Ca$_\text{Al}$ in zincblende AlAs was studied in DFT-r2SCAN, where its nearest-neighbour Ca–As distance, charge state +1 equals 2.80 angstrom, its distance of the Ca atom from the lattice site, charge +1 equals 1.06 angstrom, its nearest-neighbour Ca–As distance, charge state 0 equals 2.72 angstrom, its distance of the Ca atom from the lattice site, charge 0 equals 0.63 angstrom, its nearest-neighbour Ca–As distance, charge state -1 equals 2.70 angstrom and its distance of the Ca atom from the lattice site, charge -1 equals 0.16 angstrom.